Simulation summary

InScN2 (space group R3m) / PBEsol / bulk modulus B: 142 GPa
Al3AsSb2 (space group P3m1, #156) / PBEsol / elastic stiffness coefficient c13: 31.96 GPa / elastic stiffness coefficient c33: 113.8 GPa / elastic stiffness coefficient c44: 27.50 GPa / polycrystalline Poisson's ratio ν (Hill average): 0.273 / empirically estimated Vickers hardness: 4.706 GPa / longitudinal wave speed cL in a polycrystal: 4.947 km/s